Within DFT-LDA, GeSi3 (space group P3m1) (+2% biaxial strain in the (10-10) plane) is found to have a volume of 21.0 Å3/atom.

Within DFT (PBEsol), a 2D sheet of CdNiTiTe4 (+1.5% in-plane biaxial strain) (remark: doubtful) is found to have a work function φ of 4.66 eV.

Li2MnV3O8 (space group R3m) (-1.5% uniaxial strain along [0001]) was studied in revTPSS, where its orientationally averaged effective hole mass (harmonic average) equals 2.009 m0 and its largest atomic spin magnetic moment equals 4.192 Bohr magnetons.

Within PBE+U, NiCrF5 (space group C2/c) is found to have a lattice parameter a of 7.404 Å, a unit cell dimension b of 7.510 Å, a unit-cell edge length c of 7.243 Å and a β (conventional cell) of 119.7 °.

W3ZrGeSi7 (space group I4mm) was studied in DFT (PBE), where its density of states within about 0.4 eV of the Fermi energy equals 0.279 states/eV per atom.

Sc2Ge2Te5 (space group P-3m1) (+2% [1-100] uniaxial strain) was studied in PBEsol0, where its theoretical electronic band gap equals 1.60 eV.

Within DFT (PBE), PdNiAuZn (space group P4_222) is found to have a density of states within about 0.4 eV of the Fermi energy of 0.671 states/eV per atom.

Within TPSS, WC-type tantalum carbide is found to have a density of states within about 0.2 eV of the Fermi energy of 0.847 states/eV per atom and an average electron speed at the Fermi level of 3.631 10⁵ m/s.